SrRhO6I (P312) by HSE → theoretical smallest direct gap 3.934 eV
orthorhombic GdAlO3, (100)-oriented surface, 8.0 Å film by HSE → largest spin moment on one atom 6.934 μB
Mg2Pd3Zn4 (C2/m), (010) surface, 5.9 Å film by r²SCAN → density of states within about 0.2 eV of the Fermi level 0.368 states/eV per atom
PrBi2O4I (P4/mmm, #123), neutral antisite bismuth on the iodine sublattice, 32-atom cell, from the pure elements by MS0 (remark: doubtful: it includes the strain energy of another functional's geometry) → defect formation energy 2.92 eV
L12 Mn3Sb (Pm-3m, #221) by r2SCAN+rVV10 → volume 16.4 Å³/atom
W6PCl17 (Imm2, #44), neutral missing tungsten atom (8-fold site), 24-atom cell by r2SCAN+D3(BJ) (remark: doubtful) → largest spin moment on one atom 0.397 μB
Zr2RuGe2 (P4/mbm, #127), (100)-oriented surface, 16.1 Å film by HSE → work function 4.02 eV
TiVW (P4/nmm, #129), (100)-oriented surface, 10.8 Å film by HSE (remark: doubtful: it includes the strain energy of another functional's geometry) → surface energy 2.61 J/m2
SrLa2Cu6 (P6/mmm, #191), (10-10)-oriented surface, 6.4 Å film by HSEsol (remark: doubtful: it includes the strain energy of another functional's geometry) → surface energy 1.18 J/m2
Co5Ag3 (P3m1, #156), gold on the silver site (site 2 of 3), 16.7% Au by r²SCAN → density of states within about 0.4 eV of the Fermi level 0.721 states/eV per atom, spin polarisation near the Fermi level -64.41 %, net spin moment of the cell 18.91 μB, largest spin moment on one atom 2.071 μB
YMn3Ga4O12 (Im-3, #204) by DD-RSH-CAM (remark: not the ground state) → theoretical band gap 5.87 eV
Hf2Ni2Ga (P4/mbm, #127), (101)-oriented surface, 11.8 Å film by r²SCAN → surface energy 2.15 J/m2
Ti4CoPd (P4/mmm, #123), neutral missing cobalt atom, 24-atom cell, from the pure elements by r2SCAN+rVV10 → defect formation energy 2.06 eV
Hf2O, (001) thin film, about 8 Å thick, with Ti for the outermost Hf by HSEsol → density of states within about 0.2 eV of the Fermi level 0.618 states/eV per atom
La3AgSnSe7 (P6_3, #173) by M08-SO → theoretical widest gap near the Fermi level 4.212 eV, theoretical gap between filled and empty levels 4.212 eV
NdAlSi2 (P-3m1, #164) by HSE12 → volume 20.5 Å³/atom